First-principles data

Crystal & Space group & Case & Functional & Computed VBM–CBM gap [eV] & measured \\
\hline
GeSe2 (germanium diselenide) & #186 & (0001) biaxial strain, ε = -4.5% & HSE06 & 0.00 & unstrained GeSe2 (amorphous): optical gap 2.2 eV (optical absorption) \\